Crystal  Symmetry  System  Theory  Remark  Result
baddeleyite (zirconium dioxide)  -  Ca<sub>Zr</sub>–F<sub>O</sub> pair, charge 0, spin 1/2, on the O site with 3 Zr at a mean 2.09 Å, about C1 symmetry, nucleus: Zr with 7 O at 2.04 to 2.35 Å, 2.06 Å from the atom with the most spin  r²SCAN on HSE06 geometries  this charge is never the stable one  quadrupolar coupling constant of ⁹¹Zr 25.6 MHz; spin density integrated over the atom's Voronoi cell -0.016 electrons
InGaZnO4 (R3m) with W on 4% of the Zn sites (4.9×10²⁰ cm⁻³)  -  crystal with Ga and Zn in separate layers, periodic array of neutral dopants, at the undoped r2SCAN lattice, site symmetry 3m, no spin-orbit coupling  LAK on r²SCAN geometries  the same calculation in HSE06 missed its lab check  calculated change in E<sub>g</sub> on adding as many electrons to the undoped host in jellium 0.012 eV; optical band gap widening (undoped host, same electron concentration, jellium background) 1.133 eV; electron optical effective mass (undoped host, same electron concentration, jellium background) 0.415 m0; bare plasma energy of the jellium-doped host at the same electron density 1.81 eV
amorphous In-Ga oxide (In:Ga = 1:5)  -  O atom (bonded to 3 Ga; 2.62 Å from the defect) at an O vacancy holding one H (charge -1; as H on metal; the missing O was bonded to 1 In and 2 Ga; nearest metals In at 1.8 Å, Ga at 2.0 Å, Ga at 2.2 Å, Ga at 3.3 Å and Ga at 3.5 Å)  r2SCAN  not checked against measurements; a learned potential made the glass; metals trap two of the electrons, and in HSE06 such forms are almost never as stable as charge +1; without the cell's charged background, about 0.2 eV higher per unit of positive charge; with the core hole its sign may differ  O 1s binding energy shift without final-state effects, relative to the O average in the defect-free film -0.16 eV; change in the atom's initial-state O 1s binding energy on introducing the defect -0.17 eV
rutile tin dioxide  P4<sub>2</sub>/mnm, no. 136  Ni<sub>Sn</sub>, charge +1, spin 1/2, about C2v symmetry, nucleus: Sn with 6 O at 2.05 to 2.09 Å, 3.63 Å from the atom with the most spin, mean of 2 alike  r²SCAN on HSE06 geometries  -  spin density integrated over the atom's Voronoi cell -0.001 electrons
α-cristobalite SiO2(101) with 2.4 OSiMe3 and 2.4 OH per nm²  -  one impact of a neutral 50 eV Ar atom, incident along the normal, on a line that passes 1.79 Å from H 0.4 Å above the top and 1.19 Å from H 0.1 Å below the top, slab at 0 K, depths below the host's highest atom, negative above it  r²SCAN molecular dynamics  one trajectory, not a mean  E<sub>kin</sub> of the slab at 26.5 fs 2.62 eV; E<sub>kin</sub> of the slab at 30.9 fs 2.73 eV; E<sub>kin</sub> of the slab at 43.6 fs 11.03 eV; E<sub>kin</sub> of the slab at 50.5 fs 25.78 eV; E<sub>kin</sub> of the slab at 138.5 fs 11.97 eV; E<sub>kin</sub> of the slab at 260.4 fs 9.64 eV
PtAl2  Fm-3m  fluorite-type structure, in biaxial tension in (100), equal strains in the plane, free along its normal  r2SCAN  past the first instability in r2SCAN  out-of-plane strain at 12% biaxial strain -9.5 %; out-of-plane strain at 14% biaxial strain -10.5 %; out-of-plane strain at 16% biaxial strain -11.4 %; out-of-plane strain at 18% biaxial strain -12.2 %; out-of-plane strain at 20% biaxial strain -12.7 %; out-of-plane strain at 22% biaxial strain -13.3 %
tantalum hemicarbide (Ta<sub>2</sub>C)  P-3m1, no. 164  Ca diffusing by the vacancy mechanism, on Ta's site, paired with a vacancy of Ta, rich limits set by the pure elements or spontaneous vacancies, ignoring other compounds  r2SCAN  this method missed its lab check; diffusion in real samples may be far faster  E<sub>a</sub> for diffusion, equilibrium c<sub>v</sub>, Ta-rich 8.40 eV; E<sub>a</sub> for diffusion, equilibrium c<sub>v</sub>, C-rich 7.30 eV
reaction CpNi(NO)(g) + HCOOH(g) → Ni(HCOO)(NO)(g) + C5H6(g)  -  -  transition-state theory with Eckart tunneling on ωB97M-V//ωB97X-D3(BJ)  this method missed its lab check on rates; spin-contaminated; part of the path wasn't followed, so the barrier may be higher  high-pressure-limit log₁₀(reaction efficiency per collision) at 100 °C -14.0; high-pressure-limit log₁₀(reaction efficiency per collision) at 200 °C -11.9; high-pressure-limit log₁₀(reaction efficiency per collision) at 300 °C -10.5; high-pressure-limit log₁₀(reaction efficiency per collision) at 400 °C -9.5
monoclinic HfO2(010) between Mo(110) electrodes with 5.6 more O per nm²  -  Hf atom (bonded to 1 N at 2.03 Å and 5 O at 2.11 to 2.21 Å; bonded to the added N; 3.2 Å into the monoclinic HfO2(010) from the electrode's outer plane) at N on O's site (4.5 Å into the monoclinic HfO2(010) from the electrode's outer plane) in a stack  LAK ΔSCF on r²SCAN geometries  atoms' shifts narrowly missed their lab check; one small model of the interface; the shift's zero is unsure by a few tenths of an eV; the frozen core made Hf's shifts 21% too large in test molecules  BE(Hf 4f) − mean BE(Hf 4f in defect-free monoclinic HfO<sub>2</sub>(010), 3–5.5 Å from the metal) -0.81 eV
3C-silicon carbide  F-43m, no. 216  Pt<sub>Si</sub>, 3C polytype, charge -1, spin 3/2, about Td symmetry, nucleus: C with 4 Si at 1.87 to 1.90 Å, 4.77 Å from the atom with the most spin, mean of 12 alike  HSE06  -  A(¹³C) principal value (smallest in magnitude) 6.31 MHz; principal ¹³C hyperfine coupling constant of intermediate magnitude 6.32 MHz; principal ¹³C hyperfine coupling constant of largest magnitude 8.93 MHz; core contribution to A<sub>iso</sub>(¹³C) -0.70 MHz
corundum (aluminum oxide)  -  Ru<sub>i</sub>, charge +3, spin 1/2, about C1 symmetry, nucleus: O with 3 Al at 1.86 to 2.11 Å and 1 Ru at 1.93 Å, 1.93 Å from the atom with the most spin  HSE06  -  smallest-magnitude principal value of the ¹⁷O hyperfine tensor 4.94 MHz; ¹⁷O A-tensor eigenvalue of intermediate magnitude 6.67 MHz; ¹⁷O A-tensor eigenvalue of largest magnitude -26.4 MHz; core contribution to the ¹⁷O Fermi contact term 7.16 MHz
amorphous Hf2Si2O5N2  -  reaction Si-O + HCl → Si-Cl + H-O of one molecule with one Si-O bond, at one 1.61 Å bond picked for a low transition state, with the attacked Si bonded to 3 O and 1 N, and the leaving O to 2 Si at an angle of 176° to the bond  r²SCAN+rVV10  a learned potential made the glass  ZPE correction to the energy of the reactant complex (relative to the isolated molecule and pristine glass) 0.07 eV
short-circuited Rh(110)/ZrO<sub>2</sub>(001)/Rh(110) capacitor with a monoclinic (P21/c) film  -  8 cation planes thick, clamped to the polar phase's lattice, twofold axis a along the polar phase's long axis, fcc Rh strained to fit the film, abrupt single-domain model  TASK on r²SCAN+rVV10 geometries  not checked against measurements  out-of-plane electric field strength in the film 0.0 MV/cm
reaction Ni(CH2CHCH2)(Cp)* + H* → Ni(CH2CHCH2)* + CpH* on Ni/Si-terminated NiSi(111) precovered with 2.6 H per nm²  -  1.16 nm² cell  harmonic transition-state theory on optB88-vdW//rev-vdW-DF2  the same calculation in rev-vdW-DF2 missed its lab check on clean surfaces' barriers; the layer rearranges into a higher form than its reference, and a lower one may exist; DFT didn't follow the whole path; may be too fast, as any rise to the separated fragments isn't counted  log10 of the forward rate constant in s⁻¹ at 200 °C, per site at unit coverages 3.8; log10 of the forward rate constant in s⁻¹ at 300 °C, per site at unit coverages 5.4; log10 of the forward rate constant in s⁻¹ at 400 °C, per site at unit coverages 6.6
Ge_Hf substitutional defect in amorphous Hf<sub>41</sub>Si<sub>11</sub>N<sub>48</sub>  -  mean over sites  r2SCAN  not checked against measurements; a learned potential made the glass; some hops differ from the host atom's; sites were chosen for an easy hop of the host's atom  binding energy to a neighboring Hf vacancy (positive = attractive) -0.38 eV; Q − Q<sub>self</sub> for the vacancy hop, with Hf as the self-diffusing atom (barrier difference less binding) -0.97 eV
amorphous InGaZnO_x (In/Ga/Zn molar ratio 2/1/3)  -  O atom (neighbours Zn at 1.90 Å (which has 4 O), Zn at 1.92 Å (4 O), Zn at 1.99 Å (4 O), In at 2.19 Å (5 O)), defect-free, quenched sample 7, 1 eV broadening, energy scale calibrated to ZnO's measured peak  LAK with a full core hole on r²SCAN geometries  such values missed their lab check; a learned potential made the glass  oxygen K-edge photoabsorption onset (defined by σ reaching 0.25 Mb) 532.34 eV; absorption-weighted mean photon energy ⟨E⟩ at the O K edge from 528 to 548 eV 538.70 eV; O K-edge absorption peak energy (single peak) 534.7 eV
gas-phase conversion of RhF<sub>6</sub> to Rh(CH<sub>3</sub>CH<sub>2</sub>O)F<sub>5</sub> via protonolysis by CH<sub>3</sub>CH<sub>2</sub>OH with release of HF  -  -  transition-state theory with Eckart tunneling on ωB97M-V//ωB97X-D3(BJ)  this method missed its lab check on rates; in ωB97M-V at 300 °C it's limited by collisions, so only an upper bound; needs a change of spin, so may be far slower; overstated, as the saddle lies below the reactants  log10 of the reaction probability per collision at 100 °C, quartet path, high-pressure limit 0.0; log10 of the reaction probability per collision at 200 °C, quartet path, high-pressure limit 0.0; log10 of the reaction probability per collision at 300 °C, quartet path, high-pressure limit 0.0; log10 of the reaction probability per collision at 400 °C, quartet path, high-pressure limit 0.0
cleavage of the Si–Ge bond by aqueous HF<sub>2</sub>⁻ in the SiH<sub>2</sub>(OH)-Ge(SiH<sub>3</sub>)<sub>3</sub> cluster model of SiGe  -  3 further explicit waters, etchant at 1 mol/L, associative path  ωB97M-V/SMD//B3LYP-D4  this method missed its lab check; the change with temperature is unreliable; rough, as its top isn't a saddle; ωB97M-V's barriers for Ge and SiGe are far above those from measured etch rates  Gibbs energy of activation at 80 °C taken as the largest increase from the reactants or any preceding minimum 45.7 kJ mol⁻¹; common logarithm of the transition-state theory (TST) rate per bond per second in 1 molar etchant at 80 °C 6.1
a-GaZnO (Ga:Zn = 1:2)  -  Ga atom (bonded to 4 O at 1.81 to 1.89 Å), defect-free, quenched sample 3  r²SCAN with semicore states  such values missed their lab check; a learned potential made the glass  ⁷¹Ga C_Q -20.3 MHz
all-amorphous Al<sub>2</sub>O<sub>3</sub>-on-InGa<sub>3</sub>Zn<sub>2</sub>O<sub>8</sub> stack  -  O atom (bonded to 1 S at 1.50 Å and 1 Zn at 2.04 Å with an angle of 128°; bonded to the added S; 1.5 Å into the amorphous InGa3Zn2O8 from the interface) at an O vacancy with added S (charge +6; 0.3 Å into the amorphous InGa3Zn2O8 from the interface) in a stack  PBEsol ΔSCF on HSE06 geometries  atoms' shifts narrowly missed their lab check; one small model of the interface; includes a wider rearrangement of the stack; an unsure alignment; atoms move off their sites; the passivant doesn't stay bonded at the defect  ΔE<sub>B</sub>(O 1s) referenced to the average line position inside the a-InGa<sub>3</sub>Zn<sub>2</sub>O<sub>8</sub> layer without the defect 1.84 eV; O 1s binding energy shift due to initial-state effects, relative to the line averaged over the interior of the amorphous InGa<sub>3</sub>Zn<sub>2</sub>O<sub>8</sub> before the defect is introduced 1.35 eV; total minus initial-state O 1s BE shift, both measured from the mean line inside the amorphous InGa<sub>3</sub>Zn<sub>2</sub>O<sub>8</sub> with the defect absent 0.49 eV
aqueous conversion of [Y(C2HO4)(H2O)6]²⁺ (square antiprismatic, singlet, ligand bound by 2 carboxyl O, protonated at carboxyl O) to [Y(C2HO4)(H2O)7]²⁺ (dodecahedral, singlet, ligand bound by 1 carboxyl O, protonated at carboxyl O)  -  balanced by liquid water; ligand, in any protonation state: oxalate  r²SCAN-D4/SMD//B3LYP-D4 with no outer waters  not checked against measurements  standard Gibbs free energy change at 25 °C 18.1 kJ mol⁻¹
gallium arsenide (GaAs)  -  As<sub>Ga</sub>–Sn<sub>Ga</sub> pair, charge 0, spin 1/2, about Cs symmetry, nucleus: Sn with 4 As at 2.57 to 2.61 Å, part of the defect, 4.87 Å from the atom with the most spin  HSE06  -  spin density integrated over the atom's Voronoi cell 0.005 electrons; site-projected net spin of p character (PAW sphere) 0.001 electrons; d-orbital spin population in the atom's PAW sphere 0.001 electrons
cleavage of the Si-O bond of Si(OH)<sub>2</sub>-O by HF with HCl in aqueous solution, ring Si(OH)<sub>2</sub>O(SiH<sub>2</sub>O) (cluster model of strained SiO<sub>2</sub>)  -  3 further explicit waters, etchant at 1 mol/L, its parts already together, associative path  ωB97M-V/SMD//B3LYP-D4  this method missed its lab check; the change with temperature is unreliable  Gibbs energy of activation at 80 °C taken as the largest increase from the reactants or any preceding minimum 37.4 kJ mol⁻¹; log10 of the Eyring rate constant per bond (s⁻¹) at 80 °C and 1 M preassociated etchant 7.3
intermediate of the gas-phase reaction MoH2Cp2 + Si(CH3)(OSiH3)3 → MoH2(CH3)Cp + Si(OSiH3)3(cyclo[CHCHCHCHCH])  -  singlet, whose only reacting bonds are the old Mo-C and the new Mo-C; second reactant: a molecular model of a methyl; surface modeled: a low-k organosilicate  r²SCAN-D4//ωB97X-D3(BJ)  not checked against measurements  H<sub>rel</sub> (298 K, separated reactants as zero) 170.0 kJ mol⁻¹